Calculated properties

At the r2SCAN+rVV10 level, Zn-Hf co-doped wurtzite Al0.75Sc0.25N with 8.33% Zn and 8.33% Hf on the cation sites (stress-free, one quasi-random Al28Sc12Hf4Zn4N48 cell, uniform polarization reversal through the layered hexagonal structure) shows a transition-state cell volume normalised by the number of cation sites of 22.39 Å³, a c/a (TS) of 1.282 and a calculated Eg (at the transition state) of 1.8 eV. According to r2SCAN+rVV10, layered hexagonal (held flat) AlN with Si on 6.25% of the cation sites and compensating vacancies on 2.08% of the cation sites (clamped to the wurtzite phase's (0001) plane at -2% biaxial strain, one quasi-random Al44Si3N48 cell) has a cell volume per cation of 18.23 Å³, a lattice parameter ratio c/a of 1.509 and a mean biaxial stress (tension positive) of -45.3 GPa. At the r2SCAN+rVV10 level, polar orthorhombic (Pca21) HfO2 with Sc on 3.12% of the cation sites and H on 1.56% of the anion sites (stress-free, one quasi-random Hf31ScO63H cell, uniform polarization reversal with the polar and spacer layers swapping roles) (remark: another path to the same state is lower) shows a transition-state cell volume normalised by the number of cation sites of 35.14 Å³ and a calculated Eg (at the transition state) of 5.2 eV.